Simulation summary

| Compound | Space group | Method | Result |
|---|---|---|---|
| Sc4NiIn12 | Im-3m | r2SCAN meta-GGA | plasma frequency 2.98 eV; rms Fermi velocity 4.57 ×10⁵ m/s; resistivity times mean free path 28.7 ×10⁻¹⁶ Ω m² |
| Nb1 S4 Se2 V2 | P3m1 | r²SCAN+rVV10 | plasma frequency 0.93 eV; rms Fermi velocity 1.93 ×10⁵ m/s; resistivity times mean free path 115 ×10⁻¹⁶ Ω m²; lowest plasma frequency 0.17 eV; highest plasma frequency 1.14 eV; resistivity times mean free path along best axis 77.2 ×10⁻¹⁶ Ω m² |
| Al3 Rh1 Sc2 | P63/mmc | r2SCAN meta-GGA | plasma frequency 2.16 eV; rms Fermi velocity 3.41 ×10⁵ m/s; resistivity times mean free path 39.1 ×10⁻¹⁶ Ω m²; lowest plasma frequency 1.59 eV; highest plasma frequency 2.99 eV; resistivity times mean free path along best axis 21.4 ×10⁻¹⁶ Ω m² |
| Mn1 Zn11 Zr1 | C2/m | r2SCAN meta-GGA | plasma frequency 2.85 eV; rms Fermi velocity 4.37 ×10⁵ m/s; resistivity times mean free path 28.5 ×10⁻¹⁶ Ω m²; lowest plasma frequency 2.26 eV; highest plasma frequency 3.64 eV; resistivity times mean free path along best axis 18.8 ×10⁻¹⁶ Ω m² |
| Hf1 Rh5 Si1 | P4/mmm | r2SCAN meta-GGA | plasma frequency 4.87 eV; rms Fermi velocity 4.62 ×10⁵ m/s; resistivity times mean free path 10.4 ×10⁻¹⁶ Ω m²; lowest plasma frequency 4.56 eV; highest plasma frequency 5.02 eV; resistivity times mean free path along best axis 9.94 ×10⁻¹⁶ Ω m² |
| Ca1 La1 Ru2 Sn2 | P4mm | r2SCAN meta-GGA | plasma frequency 2.39 eV; rms Fermi velocity 3.03 ×10⁵ m/s; resistivity times mean free path 26.6 ×10⁻¹⁶ Ω m²; lowest plasma frequency 1.99 eV; highest plasma frequency 2.57 eV; resistivity times mean free path along best axis 23.5 ×10⁻¹⁶ Ω m² |
| Au1 Cu1 Pt1 Sc1 | I-4m2 | r2SCAN meta-GGA | plasma frequency 4.87 eV; rms Fermi velocity 6.32 ×10⁵ m/s; resistivity times mean free path 14.1 ×10⁻¹⁶ Ω m²; lowest plasma frequency 4.33 eV; highest plasma frequency 5.81 eV; resistivity times mean free path along best axis 9.37 ×10⁻¹⁶ Ω m² |
| Bi1 Rh2 Y5 | I4/mcm | r2SCAN meta-GGA | plasma frequency 2.24 eV; rms Fermi velocity 2.60 ×10⁵ m/s; resistivity times mean free path 28.2 ×10⁻¹⁶ Ω m²; lowest plasma frequency 2.19 eV; highest plasma frequency 2.26 eV; resistivity times mean free path along best axis 28.0 ×10⁻¹⁶ Ω m² |
| Ca1 Cu1 Sn2 | Immm | r2SCAN meta-GGA | plasma frequency 3.76 eV; rms Fermi velocity 6.70 ×10⁵ m/s; resistivity times mean free path 24.5 ×10⁻¹⁶ Ω m²; lowest plasma frequency 3.01 eV; highest plasma frequency 4.28 eV; resistivity times mean free path along best axis 18.4 ×10⁻¹⁶ Ω m² |
| NiAs-type CrSb | P63/mmc | r2SCAN meta-GGA | plasma frequency 2.85 eV; rms Fermi velocity 3.67 ×10⁵ m/s; resistivity times mean free path 29.2 ×10⁻¹⁶ Ω m²; lowest plasma frequency 2.83 eV; highest plasma frequency 2.90 eV; resistivity times mean free path along best axis 24.3 ×10⁻¹⁶ Ω m² |
| YIn2 | P6/mmm | r2SCAN meta-GGA | plasma frequency 4.73 eV; rms Fermi velocity 6.85 ×10⁵ m/s; resistivity times mean free path 16.9 ×10⁻¹⁶ Ω m²; lowest plasma frequency 4.32 eV; highest plasma frequency 5.46 eV; resistivity times mean free path along best axis 13.4 ×10⁻¹⁶ Ω m² |
| PdCuAu4 | C2/m | r2SCAN meta-GGA | plasma frequency 7.08 eV; rms Fermi velocity 10.7 ×10⁵ m/s; resistivity times mean free path 10.9 ×10⁻¹⁶ Ω m²; lowest plasma frequency 6.68 eV; highest plasma frequency 7.36 eV; resistivity times mean free path along best axis 10.5 ×10⁻¹⁶ Ω m² |
| Pd4AgZn15 | P4/mmm | r2SCAN meta-GGA | plasma frequency 7.69 eV; rms Fermi velocity 11.1 ×10⁵ m/s; resistivity times mean free path 9.55 ×10⁻¹⁶ Ω m²; lowest plasma frequency 7.10 eV; highest plasma frequency 7.97 eV; resistivity times mean free path along best axis 9.04 ×10⁻¹⁶ Ω m² |
| Mg4 Pd5 Zr1 | P4/mmm | r2SCAN meta-GGA | plasma frequency 5.16 eV; rms Fermi velocity 6.02 ×10⁵ m/s; resistivity times mean free path 12.2 ×10⁻¹⁶ Ω m²; lowest plasma frequency 5.04 eV; highest plasma frequency 5.22 eV; resistivity times mean free path along best axis 11.0 ×10⁻¹⁶ Ω m² |
| C15 NpRu2 | - | r2SCAN meta-GGA | plasma frequency 3.84 eV; rms Fermi velocity 3.25 ×10⁵ m/s; resistivity times mean free path 12.3 ×10⁻¹⁶ Ω m²; spin polarisation of current -6 % |
| As3 Ba2 Cu6 | P-62m | r2SCAN meta-GGA | plasma frequency 2.18 eV; rms Fermi velocity 5.10 ×10⁵ m/s; resistivity times mean free path 57.2 ×10⁻¹⁶ Ω m²; lowest plasma frequency 1.03 eV; highest plasma frequency 3.48 eV; resistivity times mean free path along best axis 23.5 ×10⁻¹⁶ Ω m² |
| La2MnPd3As4 | P-4m2 | r2SCAN meta-GGA | plasma frequency 2.83 eV; rms Fermi velocity 4.00 ×10⁵ m/s; resistivity times mean free path 28.1 ×10⁻¹⁶ Ω m²; lowest plasma frequency 1.73 eV; highest plasma frequency 3.25 eV; resistivity times mean free path along best axis 22.3 ×10⁻¹⁶ Ω m² |
| Au4 In3 Sn3 | Cm | r2SCAN meta-GGA | plasma frequency 5.49 eV; rms Fermi velocity 9.06 ×10⁵ m/s; resistivity times mean free path 15.7 ×10⁻¹⁶ Ω m²; lowest plasma frequency 4.28 eV; highest plasma frequency 6.04 eV; resistivity times mean free path along best axis 12.9 ×10⁻¹⁶ Ω m² |
| Ba2 Mg1 O6 Ru1 | Fm-3m | r2SCAN meta-GGA | plasma frequency 1.41 eV; rms Fermi velocity 1.34 ×10⁵ m/s; resistivity times mean free path 34.6 ×10⁻¹⁶ Ω m²; spin polarisation of current 100 % |
| Ga9 Sc1 Zr2 | P4/mmm | r2SCAN meta-GGA | plasma frequency 6.33 eV; rms Fermi velocity 9.27 ×10⁵ m/s; resistivity times mean free path 12.3 ×10⁻¹⁶ Ω m²; lowest plasma frequency 6.32 eV; highest plasma frequency 6.33 eV; resistivity times mean free path along best axis 12.2 ×10⁻¹⁶ Ω m² |
| Al1 Ge3 La3 | Imm2 | r2SCAN meta-GGA | plasma frequency 2.72 eV; rms Fermi velocity 4.02 ×10⁵ m/s; resistivity times mean free path 28.5 ×10⁻¹⁶ Ω m²; lowest plasma frequency 1.89 eV; highest plasma frequency 3.56 eV; resistivity times mean free path along best axis 17.9 ×10⁻¹⁶ Ω m² |
| Cu2MnSe4 | Imma | r2SCAN meta-GGA | plasma frequency 2.55 eV; rms Fermi velocity 3.27 ×10⁵ m/s; resistivity times mean free path 26.1 ×10⁻¹⁶ Ω m²; lowest plasma frequency 2.17 eV; highest plasma frequency 2.84 eV; resistivity times mean free path along best axis 21.6 ×10⁻¹⁶ Ω m² |
| Au1 Sr2 Zn1 | Amm2 | r2SCAN meta-GGA | plasma frequency 3.82 eV; rms Fermi velocity 5.18 ×10⁵ m/s; resistivity times mean free path 20.2 ×10⁻¹⁶ Ω m²; lowest plasma frequency 2.96 eV; highest plasma frequency 4.57 eV; resistivity times mean free path along best axis 15.6 ×10⁻¹⁶ Ω m² |
| Mg2 Pd9 Ta1 | P4/mmm | r2SCAN meta-GGA | plasma frequency 3.98 eV; rms Fermi velocity 3.93 ×10⁵ m/s; resistivity times mean free path 14.4 ×10⁻¹⁶ Ω m²; lowest plasma frequency 2.86 eV; highest plasma frequency 4.43 eV; resistivity times mean free path along best axis 12.4 ×10⁻¹⁶ Ω m² |